Compound & Symmetry & System & Functional & Remark & Direct multiphonon electron capture cross-section at 300 K, charge state +1 [cm²] \\
\hline
monoclinic HfO2 & P21/c & Ti on Hf's site next to interstitial N, net spin 0 μB at charge +1 and 1 μB at charge 0, in a metastable form at charge 0 & HISS + one-dimensional multiphonon theory with HSE06 coupling & one charge is never the lowest (negative U); other routes probably dominate; such values missed their lab check badly, and real capture can be far faster & 8.9e-21 \\